Q: What does r²SCAN give for intermetallic Cr3Zn (Cmmm, #65) (in the Cr3Cu lattice)?
A: The density of states within about 0.2 eV of the Fermi level is 0.547 states/eV per atom and the mean Fermi velocity is 3.984 10⁵ m/s.

Task: estimate the PBEsol result for AlB2-type HfB2 (P6/mmm, #191) (remark: doubtful: two programs disagree under PBEsol).
Answer: extinction coefficient at 589 nm 3.055, refractive index at 193 nm 2.079 and extinction coefficient at 193 nm 1.858

Task: estimate the OFR2 result for intermetallic V6Ni3Pt (Amm2, #38).
Answer: density of states within about 0.2 eV of the Fermi level 0.962 states/eV per atom

Task: estimate the PBEsol+DMFT result for intermetallic Ir2PtCu (P4/mmm, #123).
Answer: largest lasting moment of a d shell in the paramagnet 0.010 μB, largest instantaneous moment of a d shell 0.420 μB and mass enhancement of the quasiparticles 1.002

Task: estimate the HSE06 result for SnGe2C3Si2 (P1, #1) ((001) plane strained biaxially by +2.4%).
Answer: volume 15 Å³ per atom

Task: estimate the PET-OMat-S (machine-learned potential) result for intermetallic Cu3Co4Ni5 (Pmm2, #25).
Answer: lowest optical phonon at the zone centre (negative if imaginary) 101.7 cm⁻¹

Task: estimate the HSE06 result for tungsten vanadium oxide (WV2O6) (C2, #5) (AFM, alternating (110) planes).
Answer: net moment 0.0 μB per atom

Task: estimate the MACE-MPA-0 (machine-learned potential) result for silver nickel vanadium sulfide (AgNi2VS4) (P-42m, #111) (+2% equibiaxial strain in (001), other strain components zero).
Answer: energy relative to the unstrained cell 4.435 meV/atom and mean in-plane stress, positive in tension 1.663 GPa

Task: estimate the PBEsol result for cesium telluride (Cs2Te5) (C2/m, #12).
Answer: volume 40 Å³ per atom

Task: estimate the PBEsol result for Ca4Pd2Au (R-3m).
Answer: density of states within about 0.2 eV of the Fermi level 0.436 states/eV per atom

Task: estimate the GFN1-xTB (tight binding) result for niobium tungsten selenide (Nb4WSe10) (R3m, #160) ((0001) plane strained biaxially by +3%).
Answer: density of states within about 0.4 eV of the Fermi level 0.873 states/eV per atom

Task: estimate the HSE06 result for ordered Hf0.25Zr0.75Sb0.5As0.5 (P3m1, #156).
Answer: elastic constant C44 114.1 GPa, Poisson's ratio (Hill average) 0.268, longitudinal speed of sound in a polycrystal 5.061 km/s, transverse speed of sound in a polycrystal 2.849 km/s and elastic Debye temperature 337.2 K

Task: estimate the rev-vdW-DF2 result for ordered Hf0.5Ti0.5Te2 (C2/m, #12).
Answer: energy of formation -0.8 eV per atom

Task: estimate the PBEsol+DMFT result for intermetallic Sc3Ni2Al (P4/mmm, #123).
Answer: largest lasting moment of a d shell in the paramagnet 0.077 μB, largest instantaneous moment of a d shell 1.020 μB and mass enhancement of the quasiparticles 1.143

Task: estimate the CHGNet 0.3.0 (machine-learned potential) result for D019 Fe3Ga (P63/mmc) (-1% uniaxial strain along [0001]).
Answer: energy relative to the unstrained cell 0.485 meV/atom and uniaxial stress, positive in tension -1.200 GPa

Task: estimate the vdW-DF2 result for BaAg2SnSe3Te (P1, #1) (remark: doubtful: it includes the strain energy of another functional's geometry).
Answer: energy of formation -0.7 eV per atom